First-principles data

With DFT-r2SCAN, we obtain for Hg on Ga's site in wurtzite GaN (space group P63mc) (charge -1) a mercury–nitrogen distance for the 4 closest nitrogen neighbors of 2.23 Å and a Hg–N stretching force constant for the 4 nearest N neighbors of 5.8 eV/Å².